Calculated properties

alpha-Al₂O₃, Ge substitutional on Al adjacent to an O vacancy (Ge_Al–V_O), energetically preferred configuration in each charge state by DD-r2SCAN (remark: not checked against measurements) -> relaxation volume (charge -1, Fermi level at the valence band top) 9.2 Å³, relaxation volume (charge -1, Fermi level at the conduction band bottom) 1.2 Å³, slope of the formation energy with tensile biaxial strain in the (001) plane (charge -1, Fermi level at the valence band top) -394 meV/%, slope of the formation energy with tensile strain under uniaxial stress along [100] (charge -1, Fermi level at the valence band top, minimum over orientations) -147 meV/%, slope of the formation energy with tensile strain under uniaxial stress along [100] (charge -1, Fermi level at the valence band top, maximum over orientations) -122 meV/%
InGaZnO₄ (amorphous), In atom (with a share of the trapped electrons; neighbours O at 2.08, 2.11, 2.12 and 2.63 Å; nearest metal In at 2.68 Å; 3.21 Å from the defect) at interstitial H (charge -1; as a hydroxyl; nearest metals Ga at 2.5 Å, Zn at 2.7 Å, In at 3.0 Å, In at 3.2 Å and Zn at 3.6 Å) by r²SCAN (remark: such values missed their lab check, which had only other elements; a learned potential made the glass; metals trap two of the electrons, and in HSE06 such forms are almost never as stable as charge +1; includes a lasting rearrangement of the glass; the sign means little, as η is near 1) -> quadrupole coupling C_Q of ¹¹⁵In 213 MHz, field-gradient asymmetry η 0.90
3C-SiC, diffusion of the B_C-V_C complex, path: the lowest for long-range travel, charge +1 by HSE (remark: not checked against measurements) -> migration barrier 5.52 eV, migration volume (positive if pressure raises the barrier) 3.3 Å³, slope of the migration barrier with tensile biaxial strain in the (001) plane (minimum over orientations) -245 meV/%, slope of the migration barrier with tensile biaxial strain in the (001) plane (maximum over orientations) 298 meV/%, slope of the migration barrier with tensile strain under uniaxial stress along [110] (minimum over orientations) -200 meV/%, slope of the migration barrier with tensile strain under uniaxial stress along [110] (maximum over orientations) 174 meV/%
isolated neutral Ba–Lu atom pair, lowest state found, E(AB) − E(A) − E(B) by scalar-relativistic Hartree-Fock (remark: not checked against measurements) -> interaction energy (0.4 Å apart) 8446.3 eV, interaction energy (0.45 Å apart) 5814.6 eV, interaction energy (0.5 Å apart) 4137.5 eV, interaction energy (0.6 Å apart) 2254.3 eV, interaction energy (0.7 Å apart) 1287.3 eV, interaction energy (0.8 Å apart) 766.8 eV
W on Ga's site with added F near the interface of amorphous SiO2 on amorphous InGaZnO4 (model 2), 4.0 Å into the amorphous InGaZnO4 from interface 1 by HSE (remark: one site in one model; shallow levels aren't counted; includes a wider rearrangement of the stack) -> stable charge across the gap of amorphous InGaZnO4 2 e
dissociation of SiH₃OC(CH₃)(CHC(CH₃)(O))* into acac* and SiH₃* on Si-terminated IrSi(011) (b < a < c setting), acac: acetylacetonate by r2SCAN+rVV10//rev-vdW-DF2 (remark: the same calculation in rev-vdW-DF2 missed its lab check; the path may rise further; it probably has a faster way to split; only an estimate, as no saddle converged; further bonds break past the saddle) -> energy of the transition state relative to the gas-phase reactant -1.20 eV
isolated neutral Be–Pt atom pair, lowest state found, E(AB) − E(A) − E(B) by scalar-relativistic MP2 (remark: not checked against measurements; lacks spin-orbit coupling, which matters here) -> interaction energy (0.7 Å apart) 164.4 eV, interaction energy (0.8 Å apart) 98.59 eV, interaction energy (0.9 Å apart) 59.31 eV, interaction energy (1 Å apart) 34.80 eV, interaction energy (1.1 Å apart) 19.60 eV, interaction energy (1.2 Å apart) 10.16 eV
additional sodium atom in the amorphous WN matrix, initially placed in the largest voids and relaxed, averaged over sites by PBEsol on r2SCAN geometries (remark: not checked against measurements; a learned potential made the glass) -> solution energy (against bulk Na) -0.34 eV
a-In–Ga–Zn–O with cation ratio In:Ga:Zn = 4:2:3, Zn atom (bonded to 4 O at 1.88 to 2.15 Å), defect-free, melt-quenched sample 5 by HSE06 on r2SCAN geometries (remark: such values missed their lab check; a learned potential made the glass) -> quadrupole coupling C_Q of ⁶⁷Zn -31.0 MHz
single Ti atom on unsupported 1H-phase MoSe₂ monolayer with a Mo vacancy and three of the Se atoms bonded to it also missing, cut from the upper face by HSE06+rVV10 on r2SCAN+rVV10 geometries (remark: not checked against measurements; assumes that the spin changes freely; leaving the opening costs more) -> barrier to pass through the sheet from where it lands (from above) 0.61 eV, barrier to pass through the sheet from where it lands (from below) 0.62 eV
wurtzite AlN with Mg on 16.7% of the cation sites and Si on 16.7% of the cation sites, stress-free, one quasi-random Al32Mg8Si8N48 cell by HSE (remark: not checked against measurements) -> lattice constant a 3.117 Å, lattice constant c 4.980 Å
α-quartz SiO2 in P3221, As on Si's site next to C on Si's site, charge 0, spin 1/2, about C1 symmetry by PBEsol on HSE06 geometries (remark: this charge is never the stable one) -> net spin on all the As atoms 0.35 electrons, net spin on all the C atoms 0.00 electrons, net spin on all the O atoms 0.64 electrons, net spin on all the Si atoms 0.01 electrons